We ran WC on the lanthanum ruthenium aluminum oxide La2RuAlO6 (I4/m, #87) and found that its density of states within about 0.2 eV of the Fermi level is 0.429 states/eV per atom, its spin polarisation near the Fermi level is -85.24 % and its largest spin moment on one atom is 0.533 μB. When CoGe (Pnma) is calculated with TPSS, the density of states within about 0.2 eV of the Fermi level is 0.715 states/eV per atom. When Sc2ZrNbAg4 (Pmm2) is calculated with DFT (LDA), the density of states within about 0.2 eV of the Fermi level is 0.977 states/eV per atom. When MnP-type zirconium monotelluride (Pnma, #62) (+1% uniaxial strain along [100], other dimensions held) is calculated with DFT-PBEsol, the density of states within about 0.2 eV of the Fermi level is 0.406 states/eV per atom.